r2SCAN+rVV10 predicts that Cu2BI5 in C2 has a formation energy per atom of -0.09 eV per atom.